DFT-r2SCAN gives Mg2SnSe3 (Immm, orthorhombic) a mean electron effective mass of 0.34 electron masses. PBE+D3 gives Mg2GeSiN4 (P21) (-0.5% biaxial strain in the (010) plane) a mean electron effective mass of 0.30 electron masses. DFT-r2SCAN gives CdZnSe2 (P3m1, trigonal) a mean electron effective mass of 0.11 electron masses. WC predicts that Sc2GeSiO7 (Cm, monoclinic) has a mean electron effective mass of 2.25 electron masses. DFT-PBEsol gives SnWO5 (Cc, monoclinic) (at 6 GPa) (remark: doubtful) a mean electron effective mass of 1.27 electron masses. DFT-r2SCAN gives RbAgO (I4/mmm, tetragonal) (-1% isotropic strain within the (001) plane) a mean electron effective mass of 0.57 electron masses. DFT-PBEsol gives rock-salt RbH (Fm-3m) (+1.5% biaxial strain in the (001) plane) a mean electron effective mass of 0.46 electron masses. DFT-PBEsol gives InF3 (Pm-3m, cubic) (-2.4% isotropic strain within the (001) plane) a mean electron effective mass of 0.42 electron masses. DFT (LDA) predicts that WMoTe4 (P-6m2, hexagonal) has a mean electron effective mass of 0.41 electron masses. mBJ gives In2AlN3 (Immm, orthorhombic) a mean electron effective mass of 0.19 electron masses. DFT (LDA) predicts that IrHf2NbO8 (Cmm2, orthorhombic) (remark: doubtful) has a mean electron effective mass of 0.62 electron masses. DFT-r2SCAN gives Sc7InN8 (Cmmm, orthorhombic) a mean electron effective mass of 0.28 electron masses. DFT (LDA) gives Ba2AlNbO6 (P4/mmm, tetragonal) (remark: doubtful) a mean electron effective mass of 0.42 electron masses. DFT-PBE gives Pb2TiZrO6 (P4/mmm, tetragonal) (remark: doubtful) a mean electron effective mass of 0.28 electron masses. LAK predicts that SrAgSBr (P4/nmm, tetragonal) has a mean electron effective mass of 0.37 electron masses. GLLB-SC gives SnGe4SeTe4 (Cm, monoclinic) a mean electron effective mass of 0.26 electron masses.